- Pd4InSi (palladium indium silicide) (space group Pnma): r²SCAN Pd 4d orbital occupancy per atom 9.3, barycentre of the filled part of the Pd 4d band referenced to the Fermi energy -3.12 eV, In 5s orbital occupancy per atom 1.1, barycentre of the filled part of the In 5s band referenced to the Fermi energy -6.07 eV, In 5p orbital occupancy per atom 2.0, barycentre of the filled part of the In 5p band referenced to the Fermi energy -3.17 eV
- CsBiBrF3 (space group C2/m): r²SCAN Cs 5p orbital occupancy per atom 6.0, centroid of the occupied Cs 5p PDOS (E_VBM = 0) -6.17 eV, Bi 6s orbital occupancy per atom 1.8, centroid of the occupied Bi 6s PDOS (E_VBM = 0) -8.07 eV, Bi 6p orbital occupancy per atom 1.2, centroid of the occupied Bi 6p PDOS (E_VBM = 0) -3.63 eV
- BiSe2 (bismuth diselenide) (space group P1): r²SCAN+rVV10 shifted to the HSE06 gap RI at 589 nm (14° from the c axis) 4.60, refractive index at 589 nm for light polarized at 43° to b 5.18, 589 nm refractive index along an indicatrix axis inclined at 31° to a 5.25
- intermetallic Pd6GaSn (space group P4/mmm): r²SCAN C11 203 GPa, C12 152 GPa, C13 158 GPa, C33 200 GPa, C44 72.8 GPa, C66 67.9 GPa